First-principles data

- wurtzite ZnS with Mg on 4.17% of the cation sites, stress-free, one quasi-random Zn46Mg2S48 cell, lowest unconstrained path found for polarization reversal in 48 formula units: HSE06 on r2SCAN+rVV10 geometries (remark: not checked against measurements) activation barrier for ferroelectric switching 70.2 meV per formula unit
- near-interface Ga dangling bond (three N neighbours) with an extra F, Si$_{3}$N$_{4}$ on GaN(1$\bar{1}$00), 0.6 Å from interface 1 on the GaN side: HISS (remark: one site in one model; a metastable level in HSE06; a lower structure may be missing; the passivant also bonds to other atoms; the carrier is trapped on other atoms nearby; the same calculation in HSE06 missed its lab check) +1/0 trap level above the GaN valence band edge 1.39 eV
- (110) CuCl surface, reaction Cu* + PMe3(g) → Cu(PMe3)* at a top Cu atom (originally bonded to 3 Cl), 1.60 nm² supercell: r2SCAN+rVV10 (remark: not checked against measurements; the whole slab distorted, so it may not be the real surface) reaction energy of ligand uptake -1.67 eV
- zincblende carborundum, diffusion of interstitial Mo, path: the lowest for long-range travel, charge 0: DFT (PBEsol) (remark: not checked against measurements) lowest principal value of the elastic dipole difference, saddle point minus orientation-averaged ground state (positive = expansive) -6.1 eV, intermediate principal value of the saddle-point elastic dipole tensor relative to the orientation-averaged ground state (positive = expansive) -1.3 eV, largest principal value of the saddle-point elastic dipole tensor relative to the orientationally averaged ground-state dipole tensor (positive for lattice expansion) 9.6 eV